Computed values

When the (11-2) surface of C10H8Br4CdN2 in P21/c (ending in Br (out of HBr2) over Cd, HBr2 and N, from the bulk band edges) is calculated with r2SCAN+rVV10, the E_vac − E_CBM is 3.4 eV.
We ran HSE06 on the (001) surface of La2TiO5 in Pnma (ending in O over La, from the bulk band edges) and found that its E_vac − E_CBM is 0.9 eV.